{"compound": "Gd2GeO5", "space_group": "P21/c", "system": "(10-1) surface, ending in O over O and O, from the bulk band edges", "method": "HSE06", "ionization energy [eV]": 7.4}
{"compound": "BiGaTeO6", "space_group": "P312", "system": "Eu on Bi's site", "method": "r²SCAN with HSE06 band edges", "remark": "further charges may be stable; Its formation energy is below zero at every Fermi level, so either the crystal takes up this defect in bulk, or a competing phase that would limit it isn't listed", "spectral width of the emission at T = 300 K (h⁺ capture, initial q = -1) [eV]": 0.44}
{"compound": "rock-salt yttrium monoantimonide(110)", "system": "terminated by half a plane of YSb over YSb", "method": "r²SCAN+rVV10", "E_surf [J/m²]": 1.1}
{"compound": "Zr5HfN5(010)", "space_group": "C2/m, No. 12", "system": "terminated by Zr5HfN5 over Zr5HfN5", "method": "r²SCAN", "average surface stress (f_xx + f_yy)/2 (positive in tension) [N/m]": 3.6}
{"compound": "hafnium zirconate", "space_group": "Pc, No. 7", "system": "aluminum–yttrium complex (Al_Zr–Y_Hf), ordered alloy phase", "method": "HSE06", "remark": "the host may rearrange around Al_Zr–Y_Hf(+1); shallow levels aren't counted", "highest charge state in which the defect is stable [e]": 1}
{"compound": "Al2CaBa2As4", "space_group": "C2/m, No. 12", "system": "chromium-for-aluminum substitution (Cr_Al), growth conditions giving the lowest defect formation energy", "method": "r²SCAN+rVV10 with HSE06 band edges", "ΔH_f (E_F = E_VBM + E_g/2) [eV]": 0.52}
{"compound": "Ag5YBa2S6", "space_group": "C2/m, No. 12", "system": "neutral missing sulfur atom (v_S), under S-rich conditions, 4i site with fractional coordinates 0.16, 0, 0.1", "method": "r²SCAN", "energy of formation [eV]": 2.1}
{"compound": "AlK3P2", "space_group": "P-1, No. 2", "system": "interstitial potassium (K_i), growth conditions giving the lowest defect formation energy", "method": "r²SCAN+rVV10 with HSE06 band edges", "formation energy in the +1 charge state with the Fermi level at the valence band maximum [eV]": -0.27}
{"compound": "GaPtCa(101)", "space_group": "Pnma, No. 62", "system": "terminated by Ca2Pt over Ga", "method": "r²SCAN", "WF [eV]": 2.8}
{"compound": "Al2Te5(20-1)", "space_group": "C2/m, No. 12", "system": "terminated by Te over Te and Al", "method": "r²SCAN+rVV10", "E_surf [J/m²]": 0.1}
{"compound": "Ni3Sn-type La3Al", "space_group": "P63/mmc", "system": "(10-10) surface, ending in 2 La over Al", "method": "r²SCAN", "perpendicular relaxation of the outermost lanthanum atoms away from the slab's central plane [angstrom]": -0.13}
{"compound": "GaFe3Zr3Ge2(10-10)", "space_group": "P-62m, No. 189", "system": "terminated by Zr over Ge", "method": "r²SCAN", "E_surf [J/m²]": 2.1}
{"compound": "Sr2Ge2Se5", "space_group": "P21/c", "system": "Ge vacancy, site 4e at 0.49 0.02 0.69", "method": "HSE06", "remark": "further charges may be stable", "transition level (+2/0) above E_v [eV]": 0.99, "transition level (+2/0) below E_c [eV]": 1.16, "acceptor level (0/-1) above E_v [eV]": 1.49, "acceptor level (0/-1) below E_c [eV]": 0.65, "double acceptor level (-1/-2) above E_v [eV]": 1.52, "double acceptor level (-1/-2) below E_c [eV]": 0.63}
{"compound": "delta-germanium(IV) sulfide", "system": "chlorine-for-sulfur substitution (Cl_S), Wyckoff 16d, x = 0, y = 0.25, z = 0.01, optimal growth conditions for forming this defect", "method": "r²SCAN+rVV10 with HSE06 band edges", "formation energy in the +1 charge state with the Fermi level at the valence band maximum [eV]": -0.67, "formation energy in the 0 charge state with the Fermi level at the valence band maximum [eV]": 1.27, "formation energy in the -1 charge state with the Fermi level at the valence band maximum [eV]": 3.48, "formation energy in the -2 charge state with the Fermi level at the valence band maximum [eV]": 7.06, "formation energy in the -3 charge state with the Fermi level at the valence band maximum [eV]": 10.90}
{"compound": "SnHf3O8(001)", "space_group": "P2, No. 3", "system": "terminated by 2 O over 2 Hf, from the bulk band edges", "method": "HSE06", "EA [eV]": 2.8}
{"compound": "CaAs2O6", "space_group": "P-31m, No. 162", "system": "tungsten-for-arsenic substitution (W_As)", "method": "r²SCAN with HSE06 band edges", "remark": "further charges may be stable", "donor level (+1/0) above E_v [eV]": 3.68, "donor level (+1/0) below E_c [eV]": 2.03}